Computed values

optB88-vdW//rev-vdW-DF2 run on reaction Al(N(CH3)2)3* → Al(N(CH3)2)2* + N(CH3)2* on Al-terminated RuAl(100) precovered with 3.1 N(CH3)2 per nm², simulation cell of 1.61 nm² in the surface plane (remark: the same calculation in rev-vdW-DF2 missed its lab check on clean surfaces' barriers; the layer rearranges into a higher form than its reference, and a lower one may exist; the search may have missed a lower arrangement of the layer) finished: energy barrier for the surface reaction from the adsorbed initial state = 0.83 eV, ΔΔE_TS (covered − clean, each vs. gas phase) = 0.62 eV